Computed values

According to r2SCAN meta-GGA, LaPdSn (F-43m) has a lowest zone-centre optic mode frequency (negative when imaginary) of 86.50 cm⁻¹.
According to rev-vdW-DF2, hexagonal SnMoS2Se2 (P-6m2, no. 187) has a lowest zone-centre optic mode frequency (negative when imaginary) of -26.42 cm⁻¹.
At the PET-OMAD-S (machine-learned potential) level, orthorhombic NbMo (Cmmm, no. 65) ([010]–[100] shear strain: +0.75%) shows a lowest zone-centre optic mode frequency (negative when imaginary) of 176.2 cm⁻¹.
According to MACE-MPA-0 (machine-learned potential), Pt4Ni4Ge3Ti5 (Pm) has a lowest zone-centre optic mode frequency (negative when imaginary) of 48.94 cm⁻¹.
At the DFT (PBE) level, L12 MnPt3 (Pm-3m) shows a lowest zone-centre optic mode frequency (negative when imaginary) of 115.7 cm⁻¹.
According to PET-OMat-S (machine-learned potential), TiWTe8 (P422) has a lowest zone-centre optic mode frequency (negative when imaginary) of 64.36 cm⁻¹.
At the DFT (PBEsol) level, trigonal CaH12O6Br2 (P321, no. 150) (uniaxial [0001] strain of -1%) shows a lowest zone-centre optic mode frequency (negative when imaginary) of 62.83 cm⁻¹, a mean high-frequency relative permittivity of 2.760, a zero-frequency electronic refractive index (directional average) of 1.661 and a linear birefringence (e-ray index minus o-ray index) of -0.051.
According to DFT (PBE), trigonal Al3P2As (P3m1, no. 156) has a lowest zone-centre optic mode frequency (negative when imaginary) of 78.50 cm⁻¹.
At the DFT-LDA level, orthorhombic Si5C7 (Amm2, no. 38) shows a lowest zone-centre optic mode frequency (negative when imaginary) of -171.0 cm⁻¹.
At the DFT (PBE) level, trigonal InGaAlN3 (P3m1, no. 156) ((11-20) plane strained biaxially by -1.5%) shows a lowest zone-centre optic mode frequency (negative when imaginary) of 117.2 cm⁻¹, a mean high-frequency relative permittivity of 7.699 and a zero-frequency electronic refractive index (directional average) of 2.775.
According to DFT (PBEsol), L12 Ni3Fe (Pm-3m, no. 221) has a lowest zone-centre optic mode frequency (negative when imaginary) of 209.7 cm⁻¹.
At the PET-OMat-S (machine-learned potential) level, tetragonal Cs2InScBrCl5 (I4mm, no. 107) shows a lowest zone-centre optic mode frequency (negative when imaginary) of -36.64 cm⁻¹.
According to rigid-ion Morse (force field), monoclinic ordered Sn0.25Si0.75O2 (C2, no. 5) has a lowest zone-centre optic mode frequency (negative when imaginary) of 87.39 cm⁻¹.
According to PET-MAD-S 1.6 (machine-learned potential), tetragonal Hf2ZrC2N (I4mm, no. 107) has a lowest zone-centre optic mode frequency (negative when imaginary) of 114.8 cm⁻¹.
At the rigid-ion Morse (force field) level, tetragonal BaTiO3 (at 4 GPa) (remark: doubtful) shows a lowest zone-centre optic mode frequency (negative when imaginary) of 198.7 cm⁻¹.
According to PET-OMAD-S (machine-learned potential), BaAl2ZrO6 (R32) (at 2 GPa) has a lowest zone-centre optic mode frequency (negative when imaginary) of -251.6 cm⁻¹.